With r2SCAN+U+rVV10, we obtain for the (001) surface of VMoO5 (vanadyl molybdate) [No. 85] a ΔE_H* (anion site) of -0.44 eV.
With r2SCAN+U, we obtain for the (0001) surface of AgVTeO6 [P-31c] a ΔE_H* (anion site) of -1.30 eV.
Calculations on the (31-2) surface of Mg4 O5 V1 [No. 12] (on: anion) with r2SCAN+U+rVV10 yield a ΔE_H* (anion site) of 1.73 eV.
Calculations on the (0001) surface of RbFeMo2O8 (rubidium iron molybdate) [No. 164] with r2SCAN+U yield a ΔE_H* (anion site) of -0.09 eV.
Calculations on the (001) surface of Ca2FeTaO6 [P21/c] (on: anion) with r2SCAN+U yield a ΔE_H* (anion site) of -0.84 eV.
With r2SCAN+U, we obtain for the (021) surface of β-Zn2V2O7 [C2/m] a ΔE_H* (anion site) of -0.61 eV.
Calculations on the (20-1) surface of Ba3Mo2O8 [C2] with r2SCAN+U yield a ΔE_H* (anion site) of -0.16 eV.
Calculations on the (001) surface of GaV2O5 [P-1] with r2SCAN+U yield a ΔE_H* (anion site) of -0.83 eV.
With r2SCAN+U, we obtain for the (001) surface of Ag1 Ca1 O4 V1 [No. 62] a ΔE_H* (anion site) of 0.13 eV.
With r2SCAN+U, we obtain for the (010) surface of Cr1 Mo1 O7 V1 [No. 2] a ΔE_H* (anion site) of -0.37 eV.
Calculations on the (001) surface of Fe4 O9 Ti2 [No. 2] (on: anion) with r2SCAN+U yield a ΔE_H* (anion site) of -0.73 eV.
Calculations on the (100) surface of Rb2TiO(P2O7) [Pnma] with DFT (r2SCAN) yield a ΔE_H* (anion site) of 0.66 eV.
With r2SCAN+U, we obtain for the (100) surface of Mn2 O8 V3 [No. 12] a ΔE_H* (anion site) of -0.40 eV.
Calculations on the (100) surface of Cs2 O8 P2 Ti1 [No. 62] with DFT (r2SCAN) yield a ΔE_H* (anion site) of 0.64 eV.
With r2SCAN+U, we obtain for the (001) surface of Ba2V3O9 [P21] a ΔE_H* (anion site) of -0.68 eV.
With r2SCAN+U, we obtain for the (201) surface of Ca1 Co2 O4 [No. 59] a ΔE_H* (anion site) of -1.67 eV.
With r2SCAN+U, we obtain for the (013) surface of Ba1 Co1 O5 Sm2 [No. 71] a ΔE_H* (anion site) of 0.17 eV.
With DFT (r2SCAN), we obtain for the (010) surface of hübnerite (manganese tungstate) a ΔE_H* (anion site) of 0.68 eV.
Calculations on the (010) surface of Hf1 O4 V1 [No. 12] with r2SCAN+U yield a ΔE_H* (anion site) of -0.74 eV.
With DFT (r2SCAN), we obtain for the (110) surface of monoclinic aluminum niobate (on: anion) a ΔE_H* (anion site) of 0.23 eV.
Calculations on the (0001) surface of Mo2O3 [R-3c] with r2SCAN+U yield a ΔE_H* (anion site) of 0.76 eV.
Calculations on the (210) surface of Mg1 O6 W2 [No. 31] with r2SCAN+U yield a ΔE_H* (anion site) of -0.39 eV.
With DFT (r2SCAN), we obtain for the (100) surface of Ba3 Fe10 O20 Sn1 [No. 12] a ΔE_H* (anion site) of -1.12 eV.
With DFT (r2SCAN), we obtain for the (210) surface of La2 O5 Sn1 [No. 62] (on: anion) a ΔE_H* (anion site) of -0.05 eV.
With DFT (r2SCAN), we obtain for the (100) surface of Al2Mo3O12 [Pbcn] a ΔE_H* (anion site) of 0.68 eV.
Calculations on the (100) surface of xenotime-type holmium arsenate with DFT (r2SCAN) yield a ΔE_H* (anion site) of 0.66 eV.
With r2SCAN+U, we obtain for the (010) surface of wolframite-type NiMoO4 [P2/c] (on: anion) a ΔE_H* (anion site) of -0.58 eV.
Calculations on the (10-1) surface of Mo2 O12 Y5 [No. 5] with r2SCAN+U yield a ΔE_H* (anion site) of -0.79 eV.
With r2SCAN+U, we obtain for the (110) surface of double perovskite Ba2MnMoO6 a ΔE_H* (anion site) of -0.94 eV.
Calculations on the (201) surface of O4 Ti1 V2 [No. 65] (on: anion) with r2SCAN+U yield a ΔE_H* (anion site) of 0.68 eV.
With r2SCAN+U, we obtain for the (10-12) surface of Mg1 Ni1 O9 Ti3 Zn1 [No. 143] (on: anion) a ΔE_H* (anion site) of -0.02 eV.
Calculations on the (121) surface of Ca1 O5 V3 [No. 11] with r2SCAN+U yield a ΔE_H* (anion site) of -0.15 eV.